## zincite (ZnO), platinum substituting for zinc, charge +1, spin 1/2, about Cs symmetry, nucleus: Zn with 4 O at 1.96 to 2.01 Å, 3.05 Å from the atom with the most spin, mean of 2 alike
PBEsol on HSE06 geometries results
quadrupole coupling constant of ⁶⁷Zn: 8.15 MHz
N↑ − N↓ in the atom's Voronoi cell: 0.014 electrons